First-principles data

[transition-state theory on r²SCAN+rVV10 (no better than guessing on published processes)] bare Ru(0001) versus methylated amorphous SiO2 (a model of SiOCH), with 2.8 Si-CH3 and 1.4 OH per nm², initial uptake of dicarbonyl(cyclopentadienyl)cobalt after the inhibitor aniline (100 Pa; a full layer wherever it stays), precursor at 10 Pa (remark: this method missed its lab check on sticking probabilities; first steps on ideal surfaces, not a film's selectivity; one patch of a glass that a learned potential made; the slab may have a lower form; this approach missed its lab check on selectivity; uptake on Ru(0001) may be too high; uptake on SiOCH is rough): base-10 logarithm of the uptake rate on Ru(0001) relative to SiOCH at 150 °C = 19.4, base-10 logarithm of the uptake rate on Ru(0001) relative to SiOCH at 250 °C = 15.9, base-10 logarithm of the uptake rate on Ru(0001) relative to SiOCH at 350 °C = 13.9